Computed values

formula, symmetry, functional, crystal elongation from the Wulff construction, Wulff shape flatness, relative area of the most exposed facet family in the Wulff construction [%], area-averaged γ of the equilibrium crystal shape (ECS) [J m⁻²], energy of formation of a 5 nm nanocrystal [eV per atom], Wadell sphericity of the Wulff polyhedron
orthorhombic CsPtGe, No. 64, DFT-r2SCAN, 1.01, 3.26, 57.4, 0.33, -0.363, 0.75